Calculated properties

[DFT (r2SCAN)] (201)-oriented C2OZr4 surface (C2/m): γ_surf = 1.82 J/m²
[DFT (r2SCAN)] (100)-oriented orthorhombic lanthanum indate surface (Pnma): γ_surf = 1.16 J/m²
[r2SCAN+rVV10] Hg2ZnSe3 (mercury zinc selenide) (Imm2), (132) face: γ_surf = 0.37 J/m²
[DFT (r2SCAN)] GaAlI4 (gallium aluminum iodide) (Pnna), (100) face: γ_surf = 0.05 J/m²
[r2SCAN+rVV10] Na-Cd compound Na3Cd5 (I-4m2), (001) face: γ_surf = 0.55 J/m²
[r2SCAN+rVV10] Li-Ba-In compound LiBa2In7 (P-4m2), (103) face: γ_surf = 0.75 J/m²
[DFT (r2SCAN)] Y-Mg-Pd compound YMg4Pd (Pmma), (101) face: γ_surf = 0.98 J/m²
[r2SCAN+rVV10] CuHg2BSe4 (I-4), (110) surface: γ_surf = 0.44 J/m²
[r2SCAN+rVV10] Ag2GaTe3 (Cc), (110) surface: γ_surf = 0.39 J/m²
[r2SCAN+rVV10] SrMg2Sb2 (strontium magnesium antimonide) (P-3m1), (0001) face: γ_surf = 0.66 J/m²
[r2SCAN+rVV10] Zn3MnSe4 (P-43m), (100) surface: γ_surf = 0.68 J/m²
[DFT (r2SCAN)] RbY3S4 (rubidium yttrium sulfide) (R-3m), (01-18) face: γ_surf = 0.51 J/m²